DFT results

| Crystal | Symmetry | Case | Method | Remark | Energy relative to its best terrace site [eV] |
|---|---|---|---|---|---|
| cubic NiAl | Pm-3m | adsorbed atomic F on the (110) surface, unreconstructed vicinal (5 4 -1) surface, steps along [1-11], terrace width 10.5 Å, one F per 9.9 Å of step length, F at a mid-terrace site coordinated to 1 terrace Al | PBEsol | not checked against measurements | 0.10 |